First-principles data

DFT-PBEsol gives a substitutional Se impurity at the N site ($\mathrm{Se_{N}}$) in rock salt InN [Fm$\bar{3}$m, no. 225] (1 in 16) a calculated gap between filled and empty levels of 0.000 eV.